Computed values

[DFT-r2SCAN] Hf-Ru-Zn compound Hf3RuZn2 (space group P4/mmm): incompressibility = 148 GPa
[DFT-r2SCAN] Y-Cu compound YCu2 (space group Imma): elastic stiffness constant C11 = 135 GPa, elastic stiffness constant C12 = 64.3 GPa, elastic stiffness constant C13 = 94.8 GPa, elastic stiffness constant C22 = 110 GPa, elastic stiffness constant C23 = 60.9 GPa, elastic stiffness constant C33 = 123 GPa
[DFT-r2SCAN] Y-Zn-Ga compound YZn2Ga (space group Amm2): plasma frequency = 3.79 eV, √⟨v_F²⟩ = 5.76 ×10⁵ m/s, ρ0λ product = 20.9 ×10⁻¹⁶ Ω m², minimum unscreened plasma frequency = 3.26 eV, maximum plasma frequency = 4.21 eV, ρλ along the most favorable axis = 16.6 ×10⁻¹⁶ Ω m²
[r2SCAN+U] KCuP3O9 (space group P1): opposite-spin valence band edge below the VBM = 0.40 eV, opposite-spin CBM relative to the overall CBM = 2.91 eV
[DFT-r2SCAN] Sc-Ag-Au-Al compound Sc2AgAu4Al (space group R-3m): L* (CIELAB colour) = 79, redness (a*) = 7, CIE b* = 17, C*ab = 19
[DFT-r2SCAN] Zr-Al compound ZrAl (space group P4/mmm): plasma frequency = 5.40 eV, √⟨v_F²⟩ = 5.61 ×10⁵ m/s, ρ0λ product = 9.87 ×10⁻¹⁶ Ω m², minimum unscreened plasma frequency = 4.68 eV, maximum plasma frequency = 5.72 eV, ρλ along the most favorable axis = 8.74 ×10⁻¹⁶ Ω m²
[DFT-r2SCAN] Zr-Au-Ga-Sn compound ZrAuGaSn (space group Pmmm): Ga quadrupolar coupling constant CQ (absolute value) = 41.5 MHz, frequency of the uppermost Ga NQR line = 21.0 MHz, zz component of the Sn electric-field-gradient tensor in its principal axis system = 20.1 ×10²¹ V/m², ηQ(Sn) = 0.08
[DFT-r2SCAN] Sr-Mg-Pd-Al compound SrMgPd2Al (space group I-4m2): unscreened free-carrier plasma energy ħω_p = 5.41 eV, unscreened plasma energy (minimum over polarisation directions) = 4.81 eV, lowest plasmon frequency = 10.51 eV, LSPR quality factor −ε′/ε″ (λ = 633 nm) = 1.6, solar absorptance αs (opaque) = 28 %, visible light transmission (VLT) through a 10 nm film = 43 %
[r2SCAN+U+rVV10] MoOCl3 (space group P2_1/c): zz component of the Mo electric-field-gradient tensor in its principal axis system = 9.66 ×10²¹ V/m², ηQ(Mo) = 0.46, Mo quadrupolar coupling constant CQ (absolute value) = 5.14 MHz, frequency of the uppermost Mo NQR line = 1.48 MHz, zz component of the O electric-field-gradient tensor in its principal axis system = -3.64 ×10²¹ V/m², ηQ(O) = 0.49
[r2SCAN+rVV10] Ca12As5N2 (space group C2/m): zz component of the N electric-field-gradient tensor in its principal axis system = -0.87 ×10²¹ V/m², ηQ(N) = 0.57, N quadrupolar coupling constant CQ (absolute value) = 0.428 MHz, frequency of the uppermost N NQR line = 0.381 MHz
[DFT-r2SCAN] palladium silver germanide (Pd12Ag3Ge) (space group P4/mmm): PDOS(EF) of palladium 4d orbitals per eV per atom of Pd = 1.15, PDOS(EF) of silver 4d orbitals per eV per atom of Ag = 0.11, PDOS(EF) of germanium 4s orbitals per eV per atom of Ge = 0.22, PDOS(EF) of germanium 4p orbitals per eV per atom of Ge = 0.31
[DFT-r2SCAN] Sr-Mg-In compound Sr6MgIn5 (space group Immm): magnetic moment = 0.0 μB/atom
[DFT-r2SCAN] Sc-Cu-Al compound ScCu6Al (space group Pm-3): density of electronic states at εF = 0.21 per eV per atom
[DFT-r2SCAN] Mg-Zn-In compound Mg3Zn3In8 (space group Immm): enthalpy of formation = 0.0 eV atom⁻¹
[DFT-r2SCAN] ScMgNiIr (space group F-43m): ε2^inter(3 eV) = 8.6, ε2^inter(5 eV) = 11
[DFT-r2SCAN] Mg2SnN (space group P63/mmc): ⟨V_Bader⟩(Mg) = 5.8 Å3, ⟨V_Bader⟩(Sn) = 35.1 Å3, ⟨V_Bader⟩(N) = 20.9 Å3
[r2SCAN+U] Ca5Cr3O12Cl (space group P63): ab-plane effective electron mass = 48 m₀, electron effective mass along c = 7.4 m₀
[r2SCAN with spin–orbit coupling] As2S3O12 (space group P2_1/c): spin-splitting energy ΔE (VB) = 0.00 meV, k-linear spin-splitting coefficient of the valence band = 0.00 eV Å, spin-orbit-induced spin splitting in the conduction band = 0.00 meV, SOC-induced spin-splitting parameter α (conduction band) = 0.00 eV Å
[DFT-r2SCAN] Mg2Rh3Sb (space group P-3m1): 4d orbital population per Rh atom (occupied states) = 8.7, barycentre of the filled part of the Rh 4d band referenced to the Fermi energy = -2.88 eV, 5s orbital population per Sb atom (occupied states) = 1.5, barycentre of the filled part of the Sb 5s band referenced to the Fermi energy = -11.24 eV, 5p orbital population per Sb atom (occupied states) = 3.4, barycentre of the filled part of the Sb 5p band referenced to the Fermi energy = -5.25 eV
[DFT-r2SCAN] SrAl2S4 (space group Fddd): electron effective mass m* = 0.77 m₀
[DFT-r2SCAN] Ag-Ga-Al compound Ag2Ga8Al (space group C2/m): real part ε1 of the complex permittivity for 633 nm light = -18, imaginary part of the relative permittivity at 633 nm = 35
[DFT-r2SCAN] Pd8Ge2Se (space group C2/m): Pd–Ge nearest-neighbor distance = 2.42 angstrom, Pd–Se nearest-neighbor distance = 2.58 angstrom
[DFT-r2SCAN] nickel arsenide (Ni5As) (space group C2/m): plasma frequency = 3.88 eV, √⟨v_F²⟩ = 2.49 ×10⁵ m/s, ρ0λ product = 10.5 ×10⁻¹⁶ Ω m², minimum unscreened plasma frequency = 3.62 eV, maximum plasma frequency = 4.27 eV, ρλ along the most favorable axis = 9.86 ×10⁻¹⁶ Ω m²
[r2SCAN+rVV10] Rb3TlNp2Se6 (space group C2/m): electron effective mass m* = 14.00 m₀